Calculated properties

r2SCAN run on FePtAl₂ (P4/mmm) finished: magnetic polarization J = 0.44 T, P(E_F) = 31 %
r2SCAN run on CuCoS₄ (P2₁/c) finished: magnetic polarization J = 0.054 T, P(E_F) = 57 %
r2SCAN run on Y₂Sc (R3m) finished: magnetic polarization J = 0.008 T, P(E_F) = -21 %
r2SCAN+U run on K₂Cu(CO₃)₂ (Fdd2) finished: magnetic polarization J = 0.076 T
r2SCAN run on Ra₂ReF₈ (C2/m) finished: magnetic polarization J = 0.16 T
r2SCAN run on Ba₂AmTaO₆ (C2/m) finished: magnetic polarization J = 0.45 T
r2SCAN+rVV10 run on La₈Bi₅Te (I4̄) finished: magnetic polarization J = 0.089 T, P(E_F) = -28 %
r2SCAN+U+rVV10 run on Cs₃Cu₂MnBr₈ (P3̄m1) finished: magnetic polarization J = 0.10 T, P(E_F) = 100 %